Computed values

crystal & symmetry & case & functional & remark & result \\
\hline
α-cristobalite SiO$_2$(101) with a single-silanol density of 4.9 nm⁻² & - & band of the bend of OH bonded to Si (mixed with the Si-O stretch of OH bonded to Si; motion of the slab's own bonds; the higher in wavenumber of 2 such; 4 modes per cell), cell area 1.6 nm² & HSE06-D3(BJ) & not checked against measurements & IR band intensity per simulation cell (electric field along the surface normal) 7.8 km/mol \\
zinc-blende GaP & F-43m & Os on Ga's site, charge 0, spin 1/2, about C3v symmetry, nucleus: Os with 4 P at 2.27 to 2.30 Å, part of the defect and with the most spin & PBEsol on HSE06 geometries & transition-metal guests' couplings missed their lab check; the orbital term is left out, and may be large; the isotropic part lacks core polarization & axial part b of the ¹⁸⁹Os hyperfine interaction (A∥ = a$_{iso}$ + 2b) 78.8 MHz \\
Si(100)-(2×1), with one OH and one H on each dimer, and every OH on the same side of the row & - & band of the Mo-Cl stretch of Cl bonded to Mo (mixed with the skeletal bend at Mo bonded to Cl and three O; one mode per cell) at the reacting site after the step O-H* + MoO2Cl2 → O-MoO2Cl* + HCl, 1.2 nm² cell & DFT-PBEsol & not checked against measurements; the product may have lower forms; rough, from few k-points & infrared intensity per cell, sum of the two in-plane polarizations 78 km/mol \\
amorphous HfO2 with 6.7 OH per nm² & - & Ge atom (in Cl3Ge; bonded to 3 Cl, and to O of the surface) of reacted GeCl4 (split into Cl3Ge (on O) and Cl (on Hf)), coverage 0.84 per nm² & HSE06 ΔSCF on r²SCAN+rVV10 geometries & its lab check passed, but had no case like this; one small patch, and a learned potential made the glass; a 3p hole stands in for the 3d one; other products may be lower & Ge 3d5/2 binding energy (referenced to the vacuum level of the adsorbate-free surface, calibrated to one measured line) 37.46 eV \\
thermal ALD of cobalt on Co(0001) with Co(CO)$_3$(NO) as the precursor and 1,3-cyclohexadiene as the co-reactant & - & doses: 10 Pa for 2 s then 100 Pa for 10 s, with 5 s purges, chd: 1,3-cyclohexadiene & a mean-field microkinetic model on r²SCAN+rVV10//rev-vdW-DF2 (worse than guessing on published processes) & this model missed its lab check; the model has no sink for the precursor's carbon, so any that stays limits growth; saturation is unsure, as dense layers rebuild the surface; unlimited, CVD-like growth from an endless supply of gas, with solid C favoured & net Co growth per cycle at 300 °C 440 atoms/nm²; net Co growth per cycle at 400 °C 8400 atoms/nm² \\
reaction ZrHCl$_3$* + H* → ZrCl$_3$* + H$_2$* on Al-terminated D023-ZrAl$_3$(110) & - & - & RPBE//rev-vdW-DF2 & this method puts whole depositions too far uphill & reaction energy E$_{rxn}$, non-interacting separate adsorbates 0.86 eV \\
N$_2$H$_4$(ads) → NH$_2$NH(ads) + H(ads) on Ru(10$\bar{1}$5) with 1.2 nm⁻² of preadsorbed 2,4-dimethylpentadienyl & - & 1.69 nm² cell, dmpd: 2,4-dimethylpentadienyl & rev-vdW-DF2 & this method missed its lab check on clean surfaces' barriers; the clean surface's cell may differ in width & transition-state energy relative to that on the clean surface, both referenced to the gas phase 0.28 eV \\
a-SiO$_2$/a-InGaZnO$_4$ stack & - & Ga atom (bonded to 4 O at 1.80 to 1.92 Å; 4.8 Å from the defect's centre; 3.7 Å into the amorphous InGaZnO4 from the interface) at an O vacancy with added N (charge +5; 0.5 Å into the amorphous InGaZnO4 from the interface) in a stack & PBEsol ΔSCF on HSE06 geometries & atoms' shifts narrowly missed their lab check; one small model of the interface; includes a wider rearrangement of the stack; an unsure alignment; atoms move off their sites; the passivant doesn't stay bonded at the defect & ΔE$_B$(Ga 2p) referenced to the average line position inside the a-InGaZnO$_4$ layer without the defect 0.36 eV; initial-state (IS) core-level shift ΔE$_{IS}$ of Ga 2p, with the mean binding energy inside the defect-free amorphous InGaZnO$_4$ taken as zero 0.37 eV; Ga 2p final-state shift, referenced to the mean peak position in the interior of the pristine amorphous InGaZnO$_4$ -0.01 eV \\
θ-Al$_2$O$_3$ & - & O-vacancy-assisted migration of O-site Cl, path: the lowest for long-range travel along one line, charge +1 & DFT-r2SCAN & a doubtful electronic state; not checked against measurements & diffusion energy barrier 4.40 eV \\
bixbyite Sc$_2$O$_3$ & - & Si$_{\mathrm{O}}$ & DD-RSH-CAM & - & nearest-neighbor Si-O distance (charge state +6) 1.60 Å; Si displacement from the ideal lattice site, charge state +6 2.69 Å; nearest-neighbor Si-O distance (charge state +4) 1.64 Å; Si displacement from the ideal lattice site, charge state +4 2.14 Å; nearest-neighbor Si-O distance (charge state +3) 1.64 Å; Si displacement from the ideal lattice site, charge state +3 2.22 Å \\
amorphous In-Zn mixed oxide with a molar In-to-Zn ratio of 1:2 & - & H on metal at an O vacancy holding one H (charge -1; with two electrons trapped on metals) & DFT-r2SCAN & such values missed their lab check, which had only other elements; a learned potential made the glass; most sites may ionize in a larger cell; some sites include a lasting rearrangement of the glass; most sites are probably less stable than at charge +1 & absolute ²H quadrupole coupling constant C_Q, averaged over 24 sites 0.052 MHz; magnitude of the ²H NQCC C_Q, lowest of 24 sites 0.029 MHz; ²H quadrupole coupling e²qQ/h (C_Q), largest magnitude among 24 sites 0.084 MHz; 1σ variation over 24 sites in the unsigned ²H NMR quadrupolar coupling C_Q 0.013 MHz; mean abs(C_Q) of ²H over 3 sites coordinated by 2 In and 1 Zn 0.040 MHz; mean abs(C_Q) of ²H over 7 sites coordinated by 1 In and 1 Zn 0.049 MHz \\
Si$_{0.5}$Ge$_{0.5}$(100)-p(2×2) buckled-dimer surface, no adsorbates & - & etch step (*Ge)2(*SiF)GeF → (*Ge)2GeF2 + *Si (F moving from its neighbour; once the site has reacted with 1 F2), 1.22 nm² surface cell & r²SCAN+rVV10 & one random arrangement of the alloy & Ge-F distance at the transition state (a bond that the reaction forms) 1.90 Å; scissile Si–F bond length in the transition structure 2.47 Å \\
gaseous GeH3(OH) & - & name: hydroxygermane & binary-encounter-Bethe (BEB) theory on G0W0 levels//ωB97X-D3(BJ) & not checked against measurements & total electron ionization cross section at 100 eV 6.26 Å²; total electron ionization cross section at 200 eV 4.96 Å²; total electron ionization cross section at 500 eV 2.90 Å²; total electron ionization cross section at 1000 eV 1.75 Å² \\
amorphous In-Ga mixed oxide with a molar In-to-Ga ratio of 3:1 & - & O atom (neighbours Ga at 1.90 Å (which has 5 O), In at 2.12 Å (5 O), In at 2.18 Å (6 O)), quenched, defect-free, sample ID 8, 1 eV broadening applied, energy calibrant: measured ZnO peak & r²SCAN with a full core hole & not checked against measurements; a learned potential made the glass & O K-edge absorption cross section at the 1st of 4 peaks 1.18 Mb; cross section at the 2nd of 4 maxima in the O K-edge NEXAFS 0.76 Mb; O K-edge absorption cross section at the 3rd of 4 peaks 0.75 Mb; O K-edge XAS intensity at the top of peak 4 of 4 (as a cross section) 0.39 Mb \\
amorphous In-Ga oxide (In:Ga = 1:2) & - & O atom (bonded to 2 In and 2 Ga; 2.76 Å from the defect) at an O vacancy (charge 0; the missing O was bonded to 3 Ga; nearest metals Ga at 1.6 Å, Ga at 2.0 Å, Ga at 2.1 Å, In at 3.3 Å and Ga at 3.4 Å) & HSE06 on r²SCAN geometries & such values missed their lab check; a learned potential made the glass; includes a lasting rearrangement of the glass & ¹⁷O quadrupolar coupling constant C_Q 2.05 MHz \\
As$_2$Se$_3$ & C2/m & B$_{\mathrm{Se}}$, at the 4i position with 3 As nearest neighbours at 2.64 Å on average & r²SCAN+rVV10 with HSE06 band edges & a charge may not be stable; a lower state may be missing; a further charge may be stable; this method missed its lab check & upper limit of the stable charge-state range 3 e \\
N$_2$O(a) → N$_2$(a) + O(a) on Ir(111) precovered with 1.9 hexafluoroacetylacetonato ligands/nm² & - & 1.61 nm² cell, hfac: hexafluoroacetylacetonate & harmonic transition-state theory on r²SCAN+rVV10//rev-vdW-DF2 & the same calculation in rev-vdW-DF2 missed its lab check on clean surfaces' barriers & log10 of the rate constant of the forward reaction in s⁻¹ at 200 °C 11.6; log10 of the rate constant of the forward reaction in s⁻¹ at 300 °C 11.9; log10 of the rate constant of the forward reaction in s⁻¹ at 400 °C 12.2; common logarithm of the rate constant of the back reaction in s⁻¹ per site, at 300 °C and unit coverages -7.7; log10 of the unblocked reaction probability per gas-surface encounter at 300 °C (no blocking by the layer) 0.0 \\
bixbyite In$_2$O$_3$ & - & Mg$_{\mathrm{In}}$–V$_{\mathrm{O}}$ center, In site surrounded by 6 O atoms averaging 2.19 Å away, m$_{tot}$(q = +2) = 1 μB, m$_{tot}$(q = +1) = 0 μB, q = +1 not in its ground-state configuration & HISS + one-dimensional multiphonon theory with HSE06 coupling & the host also self-traps holes; from an extrapolated curve; the repulsion is overstated; such values missed their lab check badly, and real capture can be far faster & σ$_p$ (direct multiphonon, 300 K, q = +1) 2.3e-21 cm² \\
SiH4 adsorbed on Si-terminated PtSi(011) (axes b < a < c) precovered with 3.8 CH2CHCH2 per nm² & - & surface cell area 1.58 nm² & optB88-vdW//rev-vdW-DF2 & the same calculation in rev-vdW-DF2 missed its lab check on clean surfaces & binding energy to the surface (negative if bound) -0.37 eV; ΔE$_{ads}$ relative to the clean surface (positive = weaker adsorption) -0.09 eV \\
gaseous BCl2(NC4H8) & - & name: dichloro(pyrrolidino)borane & r²SCAN-D4//ωB97X-D3(BJ) & not checked against measurements; the ion is at best metastable & vertical electron detachment energy of the anion 0.85 eV \\
a-In–Ga–Zn–O with cation ratio In:Ga:Zn = 1:1:4 & - & H atom (neighbours Zn at 1.63 Å (which has 3 O), Ga at 1.85 Å (4 O); nearest O at 2.50 and 2.60 Å) at an O vacancy with one H 3.8 Å away (charge -1; as H on metal; the missing O was bonded to 1 In, 1 Ga and 2 Zn; the metals nearest to the vacant site are Zn at 1.6 Å, In at 1.6 Å, Zn at 2.1 Å, Zn at 2.4 Å and Ga at 2.9 Å) & DFT-r2SCAN & such values missed their lab check, which had only other elements; a learned potential made the glass; it may ionize in a larger cell; metals trap two of the electrons, and in HSE06 such forms are almost never as stable as charge +1 & C_Q(²H) 0.050 MHz; electric-field-gradient (EFG) asymmetry η 0.65 \\
gaseous Zr(OMe)4(NCMe) & - & name: (acetonitrile)tetramethoxozirconium & ωB97M-V//ωB97X-D3(BJ) & - & change in cation energy upon geometry optimization from the neutral structure -1.05 eV \\
surface reaction SiH$_3$N(CH$_3$)$_2$* → N(CH$_3$)$_2$* + SiH$_3$* over Si-terminated tetragonal MoSi$_2$(112) pre-covered by 16.9 Si atoms per square nanometre & - & surface cell area 1.24 nm² & harmonic transition-state theory on rev-vdW-DF2 & this method missed its lab check on clean surfaces' barriers; the layer has a lower arrangement that the search missed; the surface itself rearranges; the layer rearranges into a lower form than its reference; may be too fast, as any rise to the separated fragments isn't counted & log₁₀ of the surface reaction probability per collision from the gas phase at 300 °C -0.1 \\
ZrO$_2$:Y,Ge (antipolar Pbca, Y = 12.5% of cations, Ge = 6.25% of cations, compensating V_O = 3.12% of O sites) & - & cell and ions relaxed to zero stress, single Zr$_{26}$Y$_4$Ge$_2$O$_{62}$ SQS cell & r²SCAN+rVV10 & - & volume per cation site 34.15 Å3 \\
TaN(100) (cubic, clean, distorted) & - & surface Ta atom (bonded to 5 N, and to Cl of the adsorbate; 0.5 Å below the adsorbate-free surface's top heavy atom; one of 3 alike) beside reacted PCl3 (split into P (on N and Ta) and 3 × Cl (on Ta)), at a coverage of 0.65/nm² & r²SCAN ΔSCF on r²SCAN+rVV10 geometries & its lab check passed, but had no case like this; the thin slab distorts; the surface is metastable, as it has a lower form; the slab is probably too thin, so it may be 0.4 eV off; its calibration, in a metal, may not carry over; other products may be lower & Ta 4f7/2 binding energy (referenced to the Fermi level, calibrated to one measured line) 24.14 eV \\
hydroxylated bixbyite Y$_2$O$_3$(111) (3.1 bridging OH/nm²) after adsorption of 2.1 HCl/nm² & - & reaction HCl(g) → HCl(surface, split or whole), 1.94 nm² surface cell & r²SCAN+rVV10 & not checked against measurements; a rebuilt layer, which a real surface needn't reach & average ΔE of reaction over the coverage range from zero to the present coverage -2.63 eV; mean differential reaction energy over the coverage step from 1.0 per nm² to this coverage -2.48 eV \\
AlN & - & Li$_{\mathrm{Al}}$–Mg$_{\mathrm{Al}}$ center, charge 0, spin 3/2, about Cs symmetry, nucleus: Al with 4 N at 1.86 to 1.89 Å, 1.86 Å from the atom with the most spin, mean of 2 alike & PBEsol on HSE06 geometries & - & ²⁷Al C$_Q$ 2.02 MHz; Voronoi atomic spin population ρ 0.003 electrons \\
H-terminated 4H-SiC(0001) (one H per surface Si atom) & - & etch step (*C)3Si• + PF5(g) → (*C)3SiF + PF4(g) (the dangling bond taking F from PF5), 0.98 nm² surface cell & HSE06-D3(BJ)//r²SCAN+rVV10 & this method missed its lab check on barriers; on the hexagonally stacked one of this polytype's two terraces; semilocal DFT tends to lower or remove radicals' barriers & intrinsic activation barrier (referenced to the adsorbed reactants) 0.84 eV; transition state energy E$_{TS}$ referenced to the free reactants 0.58 eV; activation energy of the reverse reaction starting from the adsorbed products 1.91 eV; overall activation barrier including desorption (largest uphill energy difference from any state to a later one) 0.84 eV \\
amorphous InGaZnO4 with 6.9 OH per nm² & - & band of the C-C stretch of CH3 bonded to C (mixed with the rock of CH3 bonded to C; the lower in wavenumber of 2 such; 2 modes per cell) at the reacting site after the step O-H* + Si(OEt)4 → O-Si(OEt)3* + EtOH, 1.2 nm² cell & rev-vdW-DF2 & one small patch, and a learned potential made the glass; the product may have lower forms & mean bond distance of the stretching bonds 1.518 Å \\
antiferrodistortive SrTiO$_3$ & - & Ag$_{\mathrm{Ti}}$, charge -1, spin 1, about C1 symmetry, nucleus: O with 1 Ti at 1.88 Å, 1 Ag at 2.08 Å and 4 Sr at 2.59 to 2.92 Å, 2.08 Å from the atom with the most spin, mean of 3 alike & PBEsol on HSE06 geometries & some of the distortion may be the host's own & ¹⁷O hyperfine coupling (A$_{xx}$ + A$_{yy}$ + A$_{zz}$)/3 -32.2 MHz; anisotropic ¹⁷O hyperfine coupling constant b (A∥ = a + 2b) -13.6 MHz; nuclear quadrupole coupling constant of ¹⁷O -4.37 MHz; Voronoi atomic spin population ρ 0.169 electrons \\
a-In–Ga–Zn–O with cation ratio In:Ga:Zn = 3:1:2 & - & Ga atom (with a share of the trapped electrons; neighbours O at 1.87, 1.88 and 1.91 Å; nearest metal In at 2.73 Å; 2.6 Å from the defect) at interstitial H (charge -1; as a hydroxyl; nearest metals Ga at 2.6 Å, In at 2.7 Å, In at 2.7 Å, Zn at 2.8 Å and Zn at 2.8 Å) & LAK on r²SCAN geometries & such values missed their lab check; a learned potential made the glass; metals trap two of the electrons, and in HSE06 such forms are almost never as stable as charge +1; includes a lasting rearrangement of the glass & NQCC C_Q for Ga-71 17.6 MHz; electric-field-gradient (EFG) asymmetry η 0.40 \\
a-In–Ga–Zn–O with cation ratio In:Ga:Zn = 5:1:3 & - & Zn atom (neighbours O at 1.98, 2.00, 2.06 and 2.35 Å; H at 1.68 Å; nearest metal Zn at 2.65 Å; 1.68 Å from the defect) at interstitial H (charge -1; as H on metal; nearest metals Zn at 1.7 Å, In at 1.9 Å, Zn at 2.6 Å, In at 3.2 Å and In at 3.3 Å) & HSE06 ΔSCF on r²SCAN geometries & not checked against measurements; a learned potential made the glass; usually not the lowest form at this charge; includes a lasting rearrangement of the glass; without the cell's charged background, about 0.2 eV higher per unit of positive charge & ΔBE(Zn 2p) relative to the Zn mean in the defect-free film 0.17 eV \\